Calculations on [Hf(C5HF6O2)(OH)3(H2O)](aq) (distorted octahedral, singlet, ligand bound by 2 carbonyl O; ligand, in any protonation state: hexafluoroacetylacetonate) with ωB97M-V/SMD//B3LYP-D4 with no outer waters yield an intrinsic atomic orbital partial charge on hafnium of 1.72 e, an intrinsic atomic orbital charge on the hexafluoroacetylacetonate ligand of -0.52 e, an OH2 ligand group charge from intrinsic atomic orbital analysis of 0.18 e, a mean IAO charge of the hydroxo ligands of -0.46 e and an intrinsic atomic orbital (IAO) charge of the most positive hydrogen of 0.442 e.

With ωB97M-V/SMD//B3LYP-D4 with no outer waters, we obtain for aqueous [Hf(C6H5O3)(OH)(H2O)4]²⁺ (pentagonal bipyramidal, singlet, ligand bound by 1 carbonyl O and 1 phenolic O; ligand, in any protonation state: maltolate) an intrinsic atomic orbital partial charge on hafnium of 1.75 e, an intrinsic atomic orbital charge on the maltolate ligand of -0.28 e, an IAO group charge averaged over the water ligands of 0.22 e, a q_IAO(OH ligand) of -0.35 e and an intrinsic atomic orbital (IAO) charge of the most positive hydrogen of 0.450 e.

With ωB97M-V/SMD//B3LYP-D4 with no outer waters, we obtain for [Hf(C3H4O3)(H2O)6]²⁺ dissolved in water (dodecahedral, singlet, ligand bound by 1 alcohol O and 1 carboxyl O; ligand, in any protonation state: L-lactate) an intrinsic atomic orbital partial charge on hafnium of 1.78 e, an intrinsic atomic orbital charge on the L-lactate ligand of -1.07 e, an IAO group charge averaged over the water ligands of 0.22 e and an intrinsic atomic orbital (IAO) charge of the most positive hydrogen of 0.449 e.